Calculated properties

DFT-HSE06 run on chalcopyrite MgGeAs2, temperature: 600 finished: phonon thermal conductivity in the direction of highest conductivity at 600 K from HSE06 Boltzmann transport calculations = 7.69 W/mK, mean lattice contribution to the thermal conductivity at 600 K with all elements monoisotopic (Boltzmann equation, HSE06) = 7.13 W/mK, fraction of the scattering of heat-carrying phonons arising from four-phonon (4ph) processes in an HSE06 Boltzmann transport calculation at 600 K = 17.9 %, phonon mean-free-path at a normalised accumulated thermal conductivity of 0.5 at 600 K (Peierls–Boltzmann equation, HSE06) = 76.9 nm, phonon thermal conductivity along a at 600 K from the BTE with HSE06 force constants = 6.75 W/mK, HSE06-BTE κ_l ∥ b at 600 K = 6.75 W/mK